Calculated properties

Compound & Symmetry & System & Method & Remark & Formation energy [eV per atom] \\
\hline
TaHf3C2N2 & R-3m & - & PBEsol & - & -1.46 \\
vanadium(IV) sulfide & R3m & - & r2SCAN+D3(BJ) & - & -1.07 \\
LaCdSrBaTe4 & Imma & Imma-type order, 100% pairs of dissimilar atoms & SevenNet-0 (machine-learned potential) & - & -1.41 \\
NiAgPd2In2 intermetallic & P3m1 & - & LDA & doubtful: it includes the strain energy of another functional's geometry & -0.32 \\
TiVCu intermetallic & Cmmm & - & r2SCAN & - & 0.02 \\
ZnHg2Se2Te & I-4m2 & - & LDA & - & -0.32 \\
Sn4AgAuNiCo & Cm & - & r2SCAN & - & -0.04 \\
Sr6ZnAl intermetallic & Cmmm & - & PBEsol & - & -0.06 \\
Ti5Rh4Al & P4/mmm & - & LDA & - & -0.66 \\
CrSO4 & C2/c & - & vdW-DF-cx & doubtful: it includes the strain energy of another functional's geometry & -1.46 \\
Al4C2SSe & I-4 & - & PBEsol & - & -0.48 \\
CdPd5Zn2 intermetallic & P4/mmm & - & PBEsol & - & -0.40 \\
YGe2 & I41/amd & - & GAM & - & -0.23 \\
iridium platinum palladium silicide IrPt2PdSi4 & Pm & - & r2SCAN+rVV10 & doubtful: it includes the strain energy of another functional's geometry & -0.71 \\
TiZnAl intermetallic & P63/mmc & - & r2SCAN & - & -0.37 \\
TlCaO6I & P312 & - & rSCAN & - & -1.28 \\
BiKSTe & R3m & - & SevenNet-0 (machine-learned potential) & - & -0.72 \\
Fe5Cu2Ni & R-3m & - & MACE-MPA-0 (machine-learned potential) & - & 0.15 \\
Ba2LuWO6 & Fm-3m & - & r2SCAN & - & -3.16 \\
MoCs3O3F3 & R3 & - & TM & doubtful: it includes the strain energy of another functional's geometry & -2.53 \\
copper palladium cobalt oxide CuPdCo2O4 & P2/m & - & SCAN & doubtful: it includes the strain energy of another functional's geometry & -1.22 \\
V2MoO8 & P1 & P1 order & PBEsol & - & -2.20 \\
TiAl2Pt intermetallic & P4/mmm & - & PBEsol & - & -0.79 \\
ordered In0.5Al0.5S & Cm & - & SCAN & doubtful: it includes the strain energy of another functional's geometry & -0.97 \\
strontium manganese gallium silicide Sr2Mn4GaSi3 & Amm2 & - & r2SCAN & doubtful: it includes the strain energy of another functional's geometry & -0.29 \\
copper manganese indium sulfide CuMn2InS4 & I-42m & - & r2SCAN & - & -0.91 \\
TiRh5Ni2 intermetallic & I4/mmm & - & PET-OMat-S (machine-learned potential) & - & -0.28 \\
FeCo2B4 & Immm & - & PET-OMat-S (machine-learned potential) & - & -0.25 \\
Ba3Si2Ge2 & Immm & - & LDA & - & -0.63 \\
gold silver antimonide Au4AgSb & C2/m & - & PBEsol & - & 0.01 \\
BeZn3Se2Te2 & Pmm2 & - & PET-MAD-S 1.6 (machine-learned potential) & - & -0.69 \\
CrCoPt6 & P4mm & - & PBEsol & - & -0.13 \\